Computed values

r²SCAN+rVV10 gives Bi$_{7}$IrMg$_{8}$K$_{8}$ [P4mm] a density ρ of 4.68 g/cm3, a ΔE vs. competing phases of 92 meV per atom and an E$_{coh}$ of 2.46 eV/atom.
GGA-PBEsol predicts that TcTiZr [P3m1] has a K$_{0}$ of 156 GPa.
r²SCAN predicts that a (111) slab of pyrochlore Zr$_{2}$Gd$_{2}$O$_{7}$ has a surface energy of 1.01 J/m².
r²SCAN+rVV10 predicts that half-Heusler SnPtZr has a density ρ of 10.47 g/cm3, a ΔE vs. competing phases of -252 meV per atom and an E$_{coh}$ of 6.34 eV/atom.
r²SCAN predicts that a (010) slab of Cd$_{7}$Mg$_{8}$AgTe$_{16}$ [P1] has a surface energy of 0.28 J/m².
r²SCAN+rVV10 gives GdMg$_{3}$BeB$_{7}$F$_{32}$ [P1] an E$_{f}$ of -3.38 eV/atom.
r²SCAN predicts that Mn$_{4}$MgN$_{5}$ [I4/m] has a magnetic moment of 0.00 μ_B/atom.
r²SCAN predicts that KSc2Hf3B8O2 [P-6m2] has a K$_{0}$ of 189 GPa.